| Crystal | Case | Method | Remark | O Bader charge (ground state) [e] | O Bader charge (core-hole state, incl. hole charge) [e] |
|---|---|---|---|---|---|
| amorphous SiO2 with 4.1 OH groups/nm² | surface O atom (bonded to Si, and to Si of the adsorbate; 0.5 Å below the adsorbate-free surface's top heavy atom) beside reacted SiH3(NiPr2) (split into C6H16NSi (on O) and H (on Si)), coverage 0.69 per nm² | r2SCAN on r2SCAN+rVV10 geometries | one small patch, and a learned potential made the glass; the surface is metastable, as it has a lower form; other products may be lower | -1.63 | -0.92 |